Calculated properties

We ran r2SCAN+D3(BJ) on zirconium substituting for yttrium (Zr_Y) in YSc₄N₅ (I4/mmm, No. 139) (1 in every 5 substituted) and found that its density of states within about 0.4 eV of the Fermi energy is 0.071 states/eV per atom. We ran revPBE on a (11-20) slab of RuCuAl₄ (R-3m, No. 166) (8.2 Å slab) (remark: doubtful: it includes the strain energy of another functional's geometry) and found that its specific surface energy is 1.34 J/m^2. We ran PET-OMat-S (machine-learned potential) on sulfur substituting for bromine (S_Br) in AuBr (Fddd, No. 70) (+2% (110) epitaxial strain, dopant fraction 1/16) and found that its energy of substitution is 0.96 eV. We ran PBE on MoB₄ (Immm, No. 71) and found that its lattice parameter a is 2.961 Å, its cell length b is 4.979 Å, its c lattice constant is 5.774 Å, its ρ_calc is 5.431 g/cc, its mean nearest-neighbour (NN) spacing is 1.865 Å and its shortest interatomic distance is 1.779 Å. In the lab, MoB4 (P63/mmc) shows a density of 6.176 g/cm³. We ran rev-vdW-DF2 on a sheet of HfSSe (C2/m) (2 layers) and found that its average electron effective mass is 0.34 m_e. When Zr2CN (P4/mmm) is calculated with r2SCAN+SOC, the calculated band-gap energy is 0.00 eV. When a neutral vacancy on the carbon sublattice (V_C) in Hf₄CN₃ (Pm-3m, No. 221) (periodic cell with 32 atoms) is calculated with PBE, the mean outward relaxation of the nearest neighbours around the defect is 0.062 Å and the maximum host-atom displacement is 0.062 Å. When silicon substituting for boron (Si_B) in ScBSe₃ (I-4m2, No. 119) (1 in every 5, with -1.5% equibiaxial strain parallel to (001) in the ordered crystal's frame) is calculated with LDA, the density of states within about 0.4 eV of the Fermi energy is 0.176 states/eV per atom. We ran PBE on a neutral antimony self-interstitial (Sbᵢ) in GeBi₃SbSe₇ (P3m1, No. 156) (supercell size: 36 atoms, reference: pure elements) (remark: doubtful: it includes the strain energy of another functional's geometry) and found that its formation enthalpy is 2.75 eV. We ran r2SCAN+D4 on a sheet of Bi2Te3 (R-3m) (3 layers) and found that its E_vac − E_VBM is 5.01 eV. When Bi2Te3 (R-3m) is measured, the ionisation energy is 5.3 eV (photoemission threshold). We ran PBEsol+D3 on zinc substituting for aluminum (Zn_Al) (next to 4 As) in Al₂PAs (R3m, No. 160) (1 in every 16 substituted) (remark: doubtful: it includes the strain energy of another functional's geometry) and found that its energy of substitution is 1.16 eV. When the (11-20) surface of InAlS3 (R3c) (12.6 Å film) is calculated with PBE0@PBE, the E_vac − E_VBM is 7.16 eV.